Calculated properties

Calculations on the elementary step Ru(acac)2* + O* → Ru(CH3C(O)CHC(CH2)O)(acac)* + OH* over Ru(10-11) (acac: acetylacetonate) with rev-vdW-DF2 (remark: this method puts whole depositions too far uphill) yield a reaction energy (each species adsorbed separately) of -0.13 eV.
With r2SCAN+rVV10, we obtain for the reaction O-H* + AlMe2(OiPr) → O-AlMe(OiPr)* + CH4 (first ligand exchange) on hydroxylated monoclinic HfO2(001), with 7.6 bridging OH per nm² (1.06 nm² cell) a highest occupied level of the slab (before the step, relative to vacuum) of -7.11 eV, a lowest unoccupied level of the slab (before the step, relative to vacuum) of -2.31 eV and a change in the cell's outward dipole (at the transition state, from the surface before the step) of 0.46 e Å.
With hybrid DFT (HSE06), we obtain for interstitial O in amorphous In-Ga-O with an In/Ga atomic ratio of 1/2 (at a site where it rests at charge 0 as a peroxide ion, with O bonded to Ga at 1.88 Å, Ga at 2.12 Å, and O bonded to Ga at 2.00 Å, Ga at 2.01 Å, Fermi level at the conduction band minimum, against ½O2) (remark: a learned potential made the glass; not checked against measurements, and a related check on crystals missed; a single hole may be bound too weakly; one site in one model; includes a lasting rearrangement of the glass) a formation energy (charge -1) of -0.42 eV.
With DFT (PBEsol), we obtain for anatase TiO2 co-doped with 1 Al and 1 P on Ti sites per 16 formula units (lowest arrangement found, stress-free, space group P1) (remark: not checked against measurements) a theoretical band gap of 2.10 eV.
Calculations on a free-standing (11-20) film of 10 cation layers cut from wurtzite (P63mc) GaN (with 3 H2O taken up on each face per 29 Å² cell) with r2SCAN+rVV10 (remark: not checked against measurements; some molecules are loosely bound and turn easily; sensitive to the arrangement of H) yield a mean Bader charge of OH bound to 1 cation (at the face with the higher vacuum level) of -0.66 e.
With PBEsol ΔSCF on r2SCAN+rVV10 geometries, we obtain for a surface Si atom (bonded to 3 Si, and to C of the adsorbate; 0.4 Å below the adsorbate-free surface's top heavy atom; one of 4 alike) beside intact adsorbed pyrrole on p(2×2) asymmetric-dimer reconstruction of clean Si(100) (coverage 0.85 per nm²) a core-level Si 2p3/2 binding energy (from the vacuum level of the adsorbate-free surface, calibrated to one measured line) of 104.26 eV and a core-level Si 2p3/2 binding-energy shift (relative to the substrate's own line) of -0.08 eV.
Calculations on the etch step (*Ge)3GeCl + Cl2(g) → (*Ge)2GeCl2 + *GeCl (Cl2 breaking the Ge-Ge back bond) on mono-Cl-terminated Ge(111), one Cl per top-layer Ge (1.25 nm² cell) with r2SCAN+rVV10 (remark: a ligand bridges two atoms, which the equation doesn't show; other bonds change too) yield a zero-point correction to the reaction energy (from the separated reactants to the product) of 0.03 eV.
Calculations on SiH4* → SiH3* + H* on Si-precovered Ni/Si-terminated NiSi(111) (2.6 Si/nm²) (1.16 nm² cell) with rev-vdW-DF2 (remark: this method missed its lab check on clean surfaces' barriers; the clean surface's value is doubtful; it binds differently on the clean surface) yield an energy of the transition state less that on the clean surface, both relative to the gas of 0.14 eV.